Computed values

monoclinic Ba$_2$La$_2$O$_2$Se$_3$ (C2/m) was studied in r2SCAN, where its average distance from Se to its 5 nearest neighbors equals 3.253 Å. orthorhombic ordered Hf$_3$Te$_{1.5}$Se$_{0.5}$ (Amm2) was studied in r2SCAN+D3(BJ), where its average distance from Se to its 5 nearest neighbors equals 2.765 Å. monoclinic ordered BaAgBiSe$_{2.5}$S$_{0.5}$ (Pm) was studied in HSE06, where its average distance from Se to its 5 nearest neighbors equals 3.016 Å and its average distance from S to its 5 nearest neighbors equals 3.013 Å. monoclinic ordered BaAgBiSe$_{0.5}$S$_{2.5}$ (Pm) was studied in HSE06, where its average distance from Se to its 5 nearest neighbors equals 3.052 Å and its average distance from S to its 5 nearest neighbors equals 2.922 Å. Within r2SCAN+D3(BJ), orthorhombic Ti$_3$TeSe (Cmcm) is found to have an average distance from Se to its 5 nearest neighbors of 2.600 Å. orthorhombic ordered YTe$_{1.25}$Se$_{0.75}$ (Fmm2) was studied in r2SCAN, where its average distance from Se to its 5 nearest neighbors equals 3.086 Å. orthorhombic ordered Hf$_3$Te$_{0.5}$Se$_{1.5}$ (Amm2) was studied in r2SCAN+D3(BJ), where its average distance from Se to its 5 nearest neighbors equals 2.741 Å. Within HSE06, monoclinic BaAgBiSe$_3$ (P2$_1$/m) is found to have an average distance from Se to its 5 nearest neighbors of 3.035 Å.